First-principles data

According to evGW@r2SCAN, CCl3F3Ge (C2/m) has a calculated energy gap of 9.7 eV.
According to r2SCAN meta-GGA, V6Ga2C (I4/mmm, No. 139) (+1.5% biaxial strain in the (100) plane) has a calculated energy gap of 0.0 eV.